Calculated properties

| Crystal | Symmetry | System | Method | Remark | Result |
|---|---|---|---|---|---|
| CuO₆PtSr₃ | C2/c, monoclinic | - | HISS | not the ground state | computed energy gap between occupied and unoccupied states 4.019 eV; highest spin moment of any atom 0.747 μ_B |
| As₂Sn₂Te₅ | P3̄m1, trigonal | point defect Bi_Te (next to 3 As), 1 of 20 replaced | LDA | - | computed energy gap between occupied and unoccupied states 0.000 eV |
| RuSn | Pm3̄m, cubic | point defect Hᵢ⁰, 32-atom host supercell | PBEsol | doubtful: the moment doesn't fit the electron count, so bands are partly filled on this k-mesh | computed energy gap between occupied and unoccupied states 0.000 eV |
| AgCsS₃Te | P2₁/c, monoclinic | point defect P_S (site 3 of 3), 1 of 12 replaced | M11 | - | computed energy gap between occupied and unoccupied states 5.483 eV; net μ_spin per cell 1 μ_B; highest spin moment of any atom 0.315 μ_B |
| BaPt | P63/mmc | Al substituting for Pt, 25% Al | rSCAN | - | computed energy gap between occupied and unoccupied states 0.000 eV |
| S₂Se₂SnTi | P3m1, trigonal | point defect Sb_Se (site 3 of 4), 1 of 16 replaced | optB86b-vdW | - | computed energy gap between occupied and unoccupied states 0.000 eV |
| Cu2ZnSnS4 | I-4 | Ir substituting for Sn, 1 in 4 | r2SCAN+rVV10 | - | computed energy gap between occupied and unoccupied states 0.000 eV |
| Mo₂SSe₃ | Pmm2, orthorhombic | point defect Fe_Mo (site 3 of 4), 1 of 8 replaced | rVV10 | - | computed energy gap between occupied and unoccupied states 0.000 eV |
| NiRhF6 | R-3 | - | HSE06 | - | computed energy gap between occupied and unoccupied states 2.013 eV; highest spin moment of any atom 1.790 μ_B |
| HfSe₁₀Sn₄ | C2/m, monoclinic | point defect Sb_Se (site 4 of 5), 1 of 20 replaced | r2SCAN+D3(BJ) | - | computed energy gap between occupied and unoccupied states 0.000 eV |
| Cl₆InSb | P312, trigonal | point defect v_Cl⁰, 24-atom host supercell | HSE06+D3(BJ) | - | computed energy gap between occupied and unoccupied states 1.296 eV; net μ_spin per cell 1 μ_B; highest spin moment of any atom 0.262 μ_B |
| AsGa₂In₃Sb₄ | C2, monoclinic | - | r2SCAN+D4 | - | computed energy gap between occupied and unoccupied states 0.000 eV |